| formula | symmetry | case | functional | remark | formation energy [eV/atom] |
|---|---|---|---|---|---|
| Cu₂ZnSn₀.₃₇₅Ge₀.₆₂₅S₄ | Pmn2₁ | random alloy | DFT-r2SCAN | - | -0.56 |
| Sr2Mo0.5Ru0.5O4 | Immm | random alloy | r2SCAN+U | One of its two starts of the spins gave no result, and may have been far lower, so its energies are only upper limits | -2.60 |
| Sr2Mo0.25Fe0.75O4 | Immm | random alloy | r2SCAN+U | - | -2.64 |
| Bi2Nb3S6 | P63/mcm | - | DFT-r2SCAN | - | -1.06 |
| Gd₂.₆₆₇Y₀.₃₃₃GaO₆ | Cmc2₁ | random alloy | DFT-r2SCAN | - | -3.36 |
| InAlN₂ | Pna2₁ | - | DFT-r2SCAN | - | -0.85 |
| LiSr₂ReN₄ | P2₁/m | - | DFT-r2SCAN | - | -1.02 |
| Ti₃.₆₆₇V₁.₃₃₃Se₄ | I4/m | random alloy | DFT-r2SCAN | - | -1.08 |
| NiZr₂Se₆ | C2/m | - | r2SCAN+rVV10 | - | -1.02 |
| K₂VO₂F₃ | Pnma | - | DFT-r2SCAN | - | -2.92 |
| C₁₃H₇CdNO₅ | P1̄ | - | r2SCAN+rVV10 | - | -0.37 |
| Cu₂CdGeTeSe₃ | I4̄2m | random alloy | r2SCAN+rVV10 | - | -0.34 |
| Nb₃Te₃S | P6₃/m | random alloy | r2SCAN+rVV10 | - | -0.70 |
| Cu₂HgSiSe₂S₂ | Pmn2₁ | random alloy | DFT-r2SCAN | - | -0.42 |
| monoclinic copper niobate | P2₁/c | - | DFT-r2SCAN | - | -2.42 |
| Gd₀.₅Dy₁.₅O₃ | Ia3̄ | random alloy | DFT-r2SCAN | - | -3.86 |
| MoSi2-type Ti2Zn | I4/mmm | - | DFT-r2SCAN | - | -0.18 |
| Cu2CdGeSe3S | Cm | - | DFT-r2SCAN | - | -0.44 |
| PmTh₂Pd | Cmcm | - | DFT-r2SCAN | - | -0.40 |
| BaZr0.75Bi0.25O3 | Pm-3m | random alloy | DFT-r2SCAN | - | -3.17 |
| Ba₃VAsO₈ | R3̄m | random alloy | DFT-r2SCAN | - | -2.83 |
| Ta₂V₀.₅Ni₀.₅O₆ | P4₂/mnm | random alloy | r2SCAN+U | - | -2.91 |
| Mo0.641W0.359S2 | R3m | random alloy | r2SCAN+rVV10 | - | -0.96 |
| Ti₂InN₀.₅C₀.₅ | P6₃/mmc | random alloy | DFT-r2SCAN | - | -1.02 |